Simulation summary

Calculations on La2Pt3HfGe4 (P-4m2) with DFT (LDA) yield a density of states within about 0.4 eV of the Fermi level of 0.399 states/eV per atom.

With r²SCAN+D3(BJ)-ATM, we obtain for the point defect N_{S} in lautite (CuAsS) (Pnma, orthorhombic) (1 of 8 replaced) a density of states within about 0.4 eV of the Fermi level of 0.181 states/eV per atom.

With SCAN, we obtain for CoNiCuAl2 (P3m1, trigonal) a density of states within about 0.4 eV of the Fermi level of 0.565 states/eV per atom.

Calculations on Pd substituting for Ru in NbRu2Al (Fm-3m) (1 in 16) with DFT-PBEsol yield a density of states within about 0.4 eV of the Fermi level of 0.302 states/eV per atom.